With r2SCAN, we obtain for monoclinic KInGe₂O₆ (space group C2/c) an atomic volume of 13.4 A^3/atom. With PBEsol, we obtain for CuZn2GaTe4 (space group I-42m) (+1.6% biaxial strain in the (100) plane, other dimensions held) an elastic strain energy of 4.908 meV/atom and an average of the two in-plane principal stresses (tension taken as positive) of 1.736 GPa. With r2SCAN, we obtain for VTa3 (space group P4/mmm) a density of 14.53 g/cm³, an average nearest-neighbor distance of 2.804 Å, a cell length a of 4.573 Å, a c of 3.245 Å and an average Ta-site bond length (8 nearest neighbors) of 2.804 Å. Calculations on GeSiC2 (space group R3m) (at 5 GPa) with r2SCAN yield a relative change in volume ΔV/V0 of -2.514 %. Calculations on tetragonal Na₄OCl₂ (space group I4/mmm) with N12 (remark: doubtful) yield a hole effective mass (harmonic mean over directions) of 2.961 m0. Calculations on In3Sb2 (space group P-3m1) with r2SCAN yield a near-Fermi-level density of states (DOS, window half-width ≈ 0.2 eV) of 0.334 states/eV per atom. Calculations on Cd4S3Te (space group P-4m2) with HSE06 (remark: doubtful) yield a hole effective mass (harmonic mean over directions) of 0.566 m0. With HSE06, we obtain for K2InBiIBr5 (space group P1) an average distance from I to its 4 nearest neighbors of 3.430 Å. Calculations on hexagonal Cd₂MnSe₃ (space group P6₃mc) (constrained to the Cd₂MnS₃ lattice) with SOGGA yield a total magnetic moment per atom of 0.81 μB/atom. With r2SCAN+D3(BJ)-ATM, we obtain for rhombohedral Cs₅CuSbAs (space group R3m) an effective mass of electrons of 0.46 m0. Calculations on ZrNbGe2Sb2 (space group P4mm) with HSE12 yield a computed band gap of 0.00 eV. Calculations on trigonal CsNaMoCl₆ (space group P312) (+2.4% biaxial strain in (0001), no Poisson relaxation) with r2SCAN yield a largest on-site spin moment of 1.525 Bohr magnetons, an elastic strain energy of 3.307 meV/atom and an average of the two in-plane principal stresses (tension taken as positive) of 0.611 GPa. With rVV10, we obtain for ZnSb2Se (space group R3m) a lowest ω_opt(Γ) (< 0 if imaginary) of 32.29 1/cm. Calculations on tetragonal Sc₂ZrZnN (space group P4/mmm) with r2SCAN yield a near-Fermi-level density of states (DOS, window half-width ≈ 0.2 eV) of 0.373 states/eV per atom, a directionally averaged bare plasma frequency of 3.191 eV, a Drude ħω_p (ab-plane component) of 2.735 eV, an unscreened plasma frequency along c of 3.948 eV, a ρ × λ (directional average) of 20.48 10⁻¹⁶ Ω m² and an ab-plane ρ × λ of 25.91 10⁻¹⁶ Ω m². With PBEsol, we obtain for tetragonal TiV₅Sb₂ (space group P4̄m2) (remark: doubtful) a bulk resistivity at room temperature of 138.0 uOhm cm. Calculations on rhombohedral Al₄P₂AsSb (space group R3m) with PET-OMat-S (machine-learned potential) yield a VRH shear modulus G of 35.15 GPa, a Young's modulus (Voigt–Reuss–Hill average) of 89.55 GPa, an elastic stiffness constant C11 of 115.3 GPa, an elastic stiffness constant C12 of 39.12 GPa, an elastic stiffness constant C13 of 37.57 GPa and an elastic stiffness constant C33 of 135.9 GPa. Calculations on Mo (space group Im-3m) (+0.8% biaxial strain in the (111) plane) with revTPSS yield an ab-plane ρ × λ of 6.139 10⁻¹⁶ Ω m², a ρλ figure of merit for c-axis transport of 6.159 10⁻¹⁶ Ω m², an elastic strain energy of 3.054 meV/atom and an average of the two in-plane principal stresses (tension taken as positive) of 3.776 GPa. With PBEsol, we obtain for monoclinic MgPb₄Se₅ (space group C2/m) a compression modulus of 54 GPa. With SevenNet-l3i5 (machine-learned potential), we obtain for orthorhombic InSbO₃ (space group Pna2₁) a Debye temperature from elastic wave velocities of 237.7 K. With evGW0@r2SCAN, we obtain for tetragonal MgB₂GeN₄ (space group I4̄2m) (+2.4% strain along the [100] axis, no transverse cell relaxation) a computed minimum direct band gap of 4.555 eV. Calculations on Cs2BaMnBr6 (space group P-3m1) (on the lattice of Cs2SrMnBr6) with MGGAC yield a largest on-site spin moment of 4.581 Bohr magnetons. With r2SCAN, we obtain for orthorhombic TiWRhGa (space group Imm2) a near-Fermi-level density of states (DOS, window half-width ≈ 0.4 eV) of 1.190 states/eV per atom and a highest zone-center phonon frequency of the computed cell of 233.4 1/cm. With LC-ωPBE+SOC, we obtain for hexagonal In₂O₃ (space group P6₃/mmc) (external pressure of 2 GPa) a lowest ω_opt(Γ) (< 0 if imaginary) of 71.31 1/cm. With BEEF-vdW, we obtain for monoclinic TiPtSSe₃ (space group Pm) (+1.5% biaxial strain in (100), no Poisson relaxation) an elastic strain energy of 3.881 meV/atom and an average of the two in-plane principal stresses (tension taken as positive) of 1.845 GPa.